Computed values

With PBEsol, we obtain for NbYCaBaO6 (F-43m) (remark: doubtful: it includes the strain energy of another functional's geometry) a formation enthalpy of -3.1 eV atom⁻¹. With HSE06, we obtain for Al2In2AsSb3 (Pmm2) (-1.6% (100) biaxial strain) a calculated energy gap of 1.1 eV. With optB86b-vdW, we obtain for Ni2VSi (Fm-3m) a V/N of 11 Å3/atom. Calculations on an isolated sheet of MoW2S6 (+1.2% uniaxial strain along the shortest lattice vector) with PBEsol yield a calculated energy gap of 1.8 eV.